Computed values

- the reaction SiHCl3* → SiHCl2* + Cl* on Si-terminated CoSi2(111) precovered with 5.4 Co per nm², 1.12 nm² cell: rev-vdW-DF2 (remark: this method missed its lab check on clean surfaces' barriers; the program warned about an electronic state; DFT didn't follow the whole path; it binds differently on the clean surface) transition-state energy relative to that on the clean surface, both referenced to the gas phase -1.37 eV
- wet-etch step in which H₃PO₄ in water breaks the Si-O bond of the SiO₂ cluster model SiF₃-OSi(OH)₃, microsolvated by 6 extra waters, 1 mol/L etchant, associative route: LC-ωPBE-D3(BJ)/SMD//B3LYP-D4 (remark: this method missed its lab check; no saddle was found, so a constrained structure stands in for it) Gibbs free energy of the first transition state (Si-O bond formation) relative to the separated reactants at 25 °C 26.9 kJ/mol
- HZO (HfZrO₄) in Pc, La_Hf-Ga_Hf complex, polar orthorhombic, layer-by-layer Hf/Zr ordering on (001), defect charge -2: r2SCAN meta-GGA (remark: such values missed their lab check) initial-state O 1s core-level shift ΔEB with respect to the perfect crystal for the atom at 1.2 Å from the defect centre -0.41 eV, initial-state O 1s core-level shift ΔEB with respect to the perfect crystal for the atom at 1.8 Å from the defect centre -0.07 eV, initial-state O 1s core-level shift ΔEB with respect to the perfect crystal for the atom at 2.3 Å from the defect centre -0.19 eV, initial-state O 1s core-level binding-energy shift relative to the perfect crystal, averaged over 2 atoms 2.8 Å from the defect center -0.43 eV, initial-state O 1s core-level shift ΔEB with respect to the perfect crystal for the atom at 2.9 Å from the defect centre -0.33 eV, initial-state O 1s core-level shift ΔEB with respect to the perfect crystal for the atom at 3.0 Å from the defect centre -0.45 eV
- Ge vacancy defect near the (001) Ge/GeO₂ interface, on the Ge side, 8.4 Å from interface 2, site with 4 Ge nearest neighbors, Fermi level at the Ge valence band maximum, Ge reservoir: HSE06 hybrid DFT (remark: one site in one model; not converged with the cell's size; not checked against measurements) defect formation energy in charge state +1 3.48 eV, defect formation energy in charge state -1 3.17 eV, defect formation energy in charge state -2 3.35 eV, defect formation energy in charge state -3 3.98 eV
- wurtzite AlN with Mg on 25% of the cation sites and Hf on 25% of the cation sites, with the dopants filling whole columns along c, stress-free, Al24Mg12Hf12N48 cell, single domain: r2SCAN+rVV10 (remark: this method missed its lab check) d33 26.2 pm/V, d31 -9.2 pm/V, d15 -1.9 pm/V, d33,f of a substrate-clamped film along the c axis 15.03 pm/V
- one Cd atom on a free-standing GaS monolayer missing one S atom from its upper face, at the site where it settles coming from above, 63 atoms per repeat unit of the sheet: r2SCAN+rVV10 top filled electronic level, measured from the vacuum level on the side where the atom sits -5.68 eV, bottom empty electronic level, measured from the vacuum level on the side where the atom sits -4.07 eV
- Al2 As1 Sb1 in P-4m2, point defect Taᵢ, ordered alloy, elemental reference states for all atomic chemical potentials: r2SCAN+rVV10 with HSE06 band edges (remark: a lower state may be missing; not checked against measurements) formation energy with the Fermi level at midgap 2.77 eV, thermodynamically stable charge state at EF = E_VBM + Eg/2 2 e
- wurtzite-phase ZnO in which sulfur occupies 8.33% of the anion positions, unstressed, Zn₄₈O₄₄S₄ simulation cell, collective (uniform) polarization switching through a layered hexagonal intermediate structure: r2SCAN+rVV10 (remark: this method missed its lab check; real films switch at far lower fields) intrinsic coercive field from the maximum slope of the switching path, forward 22.2 MV/cm, Ec,int from the path's maximum slope, backward direction 22.2 MV/cm
- monoclinic (P21/c) HfO2 with Al on 6.25% of the cation sites and W on 3.12% of the cation sites, stress-free, one quasi-random Hf29Al2WO64 cell: HSE06 hybrid DFT (remark: not checked against measurements) min(apc, bpc, cpc) 5.100 Å, intermediate pseudocubic lattice parameter 5.124 Å, longest edge of the pseudocubic cell 5.311 Å
- rhenium (Re) in P6₃/mmc, Mn dissolved: r2SCAN meta-GGA (remark: this method missed its lab check on differences between solutes) equilibrium activation enthalpy of vacancy-assisted diffusion, with its most stable site as the zero of energy 4.79 eV
- the reaction Mo(CH2CHCH2)Cp(CO)2(g) + 7 N2H4(g) → Mo(s) + CH3CHCH2(g) + 5 HCN(g) + 2 CO(g) + 9 NH3(g): RPBE//rev-vdW-DF2 (remark: this method missed its lab check, putting depositions too far uphill) reaction energy from total electronic energies -3.33 eV, ΔG at 200 °C with each gas at 1 bar -10.99 eV, ΔG at 300 °C with each gas at 1 bar -12.40 eV, ΔG at 400 °C with each gas at 1 bar -13.81 eV
- H₃PO₄-mediated Si–N bond scission by water at the SiF₂-NH unit of the SiF₂NH(SiH₂NH)₃ ring (silicon nitride cluster model, aqueous phase), microsolvated by 3 extra waters, 1 mol/L etchant, associative route: ωB97M-V/SMD//B3LYP-D4 (remark: this method missed its lab check) product complex (PC) electronic energy relative to infinitely separated reactants -127.5 kJ/mol
- an extra Mn atom in organosilicate glass (SiCOH) with two methyl groups to three Si, charge +2, Fermi level at mid-gap, mean over cells' lowest sites: r2SCAN+rVV10 on r2SCAN geometries (remark: not checked against measurements; the glass is a bond-switching model) E_sol vs. bulk Mn 2.37 eV, E_sol (ref. free Mn atom) -1.08 eV
- silicon carbodiimide nitride (Si₂CN₄) in Aea2, point defect Re_C, for atomic reservoirs at Δμ(Re) = -0.14 eV and Δμ(C) = 0 eV, zero being the pure element: r2SCAN with HSE06 band edges (remark: the host itself is unstable; the chemical potentials are unsure; not converged with the cell's size; not checked against measurements) formation energy in the +2 charge state with the Fermi level at the valence band maximum 1.02 eV, formation energy in the +1 charge state with the Fermi level at the valence band maximum 1.87 eV, formation energy in the 0 charge state with the Fermi level at the valence band maximum 4.10 eV, formation energy in the -1 charge state with the Fermi level at the valence band maximum 6.76 eV, formation energy in the -2 charge state with the Fermi level at the valence band maximum 11.19 eV, formation energy with the Fermi level at midgap 3.87 eV
- NbAs in I41md, free-standing 0.69 nm thick (100) film, 4 atomic layers, with 2.4 Cl atoms/nm² adsorbed in an ordered layer on the top face: PBEsol on rescaled r2SCAN geometries (remark: this method missed its lab check on elements' work functions) average work function of the top and bottom surfaces 4.50 eV
- β-Ga2O3 in C2/m, Be on Ga's site, charge +1, spin 1, on the Ga site with 4 O at a mean 1.84 Å, about C1 symmetry, nucleus: Ga with 6 O at 1.92 to 2.15 Å, 2.15 Å from the atom with the most spin, mean of 2 alike: DD-PBE0 on HSE06 geometries (remark: a lower, rearranged state exists; the isotropic part lacks core polarization) ⁶⁹Ga isotropic hyperfine coupling -18.7 MHz, dipolar hyperfine coupling T(⁶⁹Ga) (A∥ = A_iso + 2T) -0.24 MHz
- amorphous Si₃₆O₇₅H₆ cell representing SiO₂ with one OH per six silicon atoms, reaction Si-O + HBr → Si-Br + H-O of one molecule with one Si-O bond, attack on Si bonded to 4 O, cleaving one typical 1.61 Å bond to O that bridges 2 Si at 156°: rev-vdW-DF2 on r2SCAN+rVV10 geometries (remark: not checked against measurements; the glass is a bond-switching model) reactant complex energy with respect to the isolated molecule and the empty glass 0.00 eV
- SiO2 on relaxed Si0.25Ge0.75(001), O atom (bonded to 2 Si at 1.62 to 1.67 Å with an angle of 119°; 3.1 Å from the defect's centre; 0.4 Å into the amorphous SiO2 from the interface) at a Ge dangling bond (backed by two Si and one Ge) (charge 0; spin moment 1 μB; 1.4 Å into the Si0.25Ge0.75 from the interface) in a stack: PBEsol ΔSCF on HSE06 geometries (remark: atoms' shifts narrowly missed their lab check; one small model of the interface; the alloy is an ordered stand-in) O 1s initial-state shift with respect to the average binding energy in the interior of the amorphous SiO₂ without the defect -0.16 eV, final-state term in ΔEB(O 1s), taking the interior mean of the defect-free amorphous SiO₂ as zero -1.21 eV
- gallium(III) arsenide (GaAs), Hᵢ-S_As complex, charge 0, atom: As with 4 Ga at 2.42 to 2.46 Å, 2.9 Å from the defect: HSE06 ΔSCF on r2SCAN geometries (remark: such values missed their lab check; one k-point can split like atoms by about 0.3 eV) ΔBE(As 3d) vs. defect-free bulk -0.14 eV
- amorphous Ga-Zn-O with Ga:Zn = 5:1, O atom (bonded to 3 Ga; 2.77 Å from the defect) at an O vacancy holding one H (charge +1; as H on metal; the missing O was bonded to 3 Ga; nearest metals Ga at 1.9 Å, Ga at 2.0 Å, Ga at 2.1 Å, Ga at 3.0 Å and Ga at 3.5 Å): r2SCAN meta-GGA (remark: not checked against measurements; a learned potential made the glass; without the cell's charged background, about 0.2 eV higher per unit of positive charge; with the core hole its sign may differ) O 1s binding energy shift without final-state effects, relative to the O average in the defect-free film -0.27 eV, initial-state chemical shift of the O 1s XPS binding energy from the same atom's defect-free value -0.09 eV
- amorphous In-Zn-O with In:Zn = 1:2, O atom (bonded to 1 In and 3 Zn at 1.89 to 2.20 Å), non-defective cell, melt-quench realization 4: r2SCAN with semicore states (remark: such values missed their lab check; a learned potential made the glass; the sign means little, as η is near 1) ¹⁷O C_Q 1.23 MHz
- atomic N adsorbed on fluorinated anatase TiO2(001), with 4.7 terminal F per nm², coverage of 0.78 nm⁻²: r2SCAN+rVV10 (remark: the real surface's reconstruction is left out; a bond of the surface opens) shortest bond from adsorbate N to surface Ti 1.99 Å, shortest bond from adsorbate N to surface O 1.30 Å
- indium(III) phosphide (InP) in F-43m, P-site In in the core of the 90° P-core Shockley partial, Burgers vector 1/6⟨112⟩, line along ⟨110⟩, glide plane (111), core structure: glide set, with the double-period reconstruction, one defect per 16.7 Å of line: dielectric-dependent r2SCAN hybrid on r2SCAN geometries (remark: the same calculation in r2SCAN missed its lab check in Si) segregation energy from the bulk (charge state +1) to the dislocation core (charge state 0), Fermi level at mid-gap, sign chosen so that positive means attraction 2.14 eV
- aqueous cleavage of the Si-H bond of Si-H on the dimer of a nine-atom cage cut from Si(100) and capped with H (a cluster model of silicon) by NH2O⁻, microsolvated by 3 extra waters, 1 mol/L etchant, associative route: PBE0-D3(BJ)/SMD//B3LYP-D4 (remark: this method missed its lab check) maximum Gibbs energy rise from the reactants or any minimum to a later transition state at 25 °C 78.4 kJ/mol, common logarithm of the transition-state theory (TST) rate per bond per second in 1 molar etchant at 25 °C -0.9